DFT results

## Al3Sc (space group Pm-3m), randomly placed Ge atoms on Al sites, 5.8 per 100 lattice sites, or 8% of the Al sites
LDA on PBEsol geometries results
density of states at the Fermi level: 0.37 states/(eV atom)

## bare rutile TiO2(110), ordered monolayer of the phosphonic acid C4H11O3P (R-PO(OH)2 → RPO3H* + H*, R = butyl, H* on a surface anion), 3.49 molecules per nm², 2 per cell
rev-vdW-DF2 results
remark: not checked against measurements; sensitive to the slab's thickness; protons moved, so the layer isn't quite the equation's product
reaction energy per molecule (from the uncoated surface and the gas, negative if favourable): -2.59 eV
reaction energy per area (from the uncoated surface and the gas, negative if favourable): -9.0 eV/nm²

## hydroxylated alpha-Al₂O₃(1-102), 4.1 terminal OH nm⁻² and 4.1 bridging OH nm⁻², ordered monolayer of the aminosilane C10H17NSi (O-H* + R-SiMe2(NMe2) → O-SiMe2R* + HNMe2, R = phenyl), 1-molecule cell, 2.05 molecules/nm²
BEEF-vdW on rev-vdW-DF2 geometries results
remark: this kind of calculation missed its lab check; such changes were mostly too negative
change in work function on coating (the step in the vacuum level, with no band bending): 0.04 eV

## Al(CH₃)₃Cl* dissociation into Al(CH₃)₂Cl* and CH₃* on Rh(100)
rev-vdW-DF2 results
remark: this method missed its lab check; further bonds break past the saddle
activation barrier from the adsorbed reactant: 0.10 eV

## amorphous In-Zn oxide (In:Zn = 1:3), Zn atom (with a share of the trapped electrons; neighbours O at 1.95, 2.02 and 2.12 Å; nearest metal Zn at 2.48 Å; 1.62 Å from the defect) at an O vacancy (charge 0; the missing O was bonded to 4 Zn; nearest metals Zn at 1.6 Å, Zn at 1.8 Å, Zn at 1.9 Å, Zn at 2.1 Å and Zn at 3.5 Å)
r2SCAN meta-GGA results
remark: a learned potential made the glass
gain of s electrons in the atom's sphere (relative to the same atom without the defect): 0.06

## HF-induced splitting of ScCl₂(H₂O)-OSc(OH)₂(H₂O) (Sc₂O₃ model cluster) at its Sc–O bond with H₃O⁺ as co-reactant under aqueous conditions, microsolvated by 3 additional waters, etchant at 1 mol L⁻¹ with its components already associated, alternative to the lowest-energy path found, new group first adds to the metal
ωB97M-V/C-PCM//B3LYP-D4 results
remark: this method missed its lab check; the metal has fewer neighbors than in many solids, so may react far more easily than its film; the metal may hold too few waters; ωB97M-V's barriers on metals are below measured ones; forms with a further bridge, which can be much lower, were left out
Gibbs energy barrier at 25 °C (largest rise from the reactants or any minimum reached first): 62.4 kJ/mol

## amorphous In-Ga-Zn-O (In:Ga:Zn = 2:3:1), O atom (neighbours Ga at 1.88 Å (which has 5 O), Ga at 1.89 Å (4 O), In at 2.09 Å (6 O), Zn at 2.27 Å (5 O)), pristine, quenched model 8, 1 eV broadening, energies calibrated against the measured ZnO peak
r2SCAN with half a core hole results
remark: not checked against measurements; a learned potential made the glass
peak cross-section of the O K-edge absorption (1st of 2 peaks): 0.93 Mb
peak cross-section of the O K-edge absorption (2nd of 2 peaks): 1.12 Mb

## wurtzite AlN (space group P63mc), Ca on Al's site next to Ge on Al's site, charge -1, spin 1/2, about C1 symmetry, nucleus: N with 3 Al at 1.87 to 1.89 Å and 1 Ge at 2.01 Å, 2.01 Å from the atom with the most spin
DD-PBE0 on HSE06 geometries results
remark: this charge is never the stable one
isotropic ¹⁴N hyperfine coupling a: 66.4 MHz
axial ¹⁴N hyperfine coupling b (A∥ = a + 2b): 5.13 MHz
quadrupole coupling eQVzz/h of ¹⁴N: 1.46 MHz
net spin on the atom (in its Voronoi cell): 0.122 electrons